DFT results

ordered BiSbS1.5TeSe0.5 in Cm, 2D sheet, number of layers: 2 by RPBE+D3 (remark: doubtful) → ionization energy 4.46 eV